Simulation summary

We ran r2SCAN on Ti2GaB2 [P-6m2, hexagonal] (spin-orbit: if heavy) and found that its phonon-limited resistivity at 300 K along the best direction is 14.01 μΩ cm, its ratio of the highest to the lowest resistivity by direction is 3.18, its phonon-limited resistivity at 77 K by Ziman's formula in r2SCAN, with any correction for spin-orbit coupling is 1.91 μΩ cm, its rise of the phonon-limited resistivity with temperature at 300 K in r2SCAN, with any correction for spin-orbit coupling is 0.411 % per K, its Drude lifetime of the electrons at 300 K in r2SCAN, with any correction for spin-orbit coupling is 17.5 fs and its plasma energy in r2SCAN, with any correction for spin-orbit coupling is 3.93 eV. When NiO2 (nickel dioxide) [Fd-3m, cubic] is calculated with r2SCAN+U+rVV10, the volume is 9.9 Å³/atom. When NbS2 (niobium disulphide) [C2/m, monoclinic] is calculated with r2SCAN+rVV10, the formation energy is -1.19 eV/atom. When NbS2 (phase not stated) is measured, the formation enthalpy is -356 kJ/mol (298.15 K). We ran HSE06 on ZnBiSb [P41212] and found that its calculated band gap is 1.11 eV. When CaV4O10 [Pmm2, orthorhombic] is calculated with Boltzmann equation in the hybrid HSE06 (remark: without scattering by spins), the ratio of the best direction's lattice thermal conductivity to the worst's at 300 K by the Boltzmann equation in HSE06 is 4.08, the lattice thermal conductivity in its worst direction at 300 K by the Boltzmann equation in HSE06 is 1.53 W/(m K) and the mean lattice thermal conductivity in HSE06 at 300 K is 3.89 W/(m K). When TiFeIrAl [F-43m, cubic] is calculated with r2SCAN, the calculated least direct gap is 0.66 eV. When a (213)-oriented surface of ZrTiO4 (zirconium titanate) [I4_1/a, tetragonal] is calculated with r2SCAN+rVV10, the surface energy is 1.52 J/m2. When AgCuHgGeTe4 [I-4, tetragonal] is calculated with r2SCAN+rVV10 (remark: only rough, in a semimetal), the ratio of the second-greatest to the greatest of the three principal plasma energies is 1. We ran r2SCAN on ScTaN2 [P6_3/mmc, hexagonal] and found that its shear modulus is 211 GPa and its Young's modulus is 511 GPa. When CuAs2 [P2_1/c, monoclinic] (temperature: 600, bands: hse06, carriers: electrons, doping: 19) is calculated with strained cells' stresses (r2SCAN), the longitudinal modulus, as AMSET was given it is 131 GPa. When V2WO8 [Pmmn, orthorhombic] is calculated with r2SCAN+rVV10, the bulk modulus is 116 GPa. When CaSeO3 (calcium selenite) [Pnma, orthorhombic] is calculated with r2SCAN+rVV10, the volume is 14.2 Å³/atom.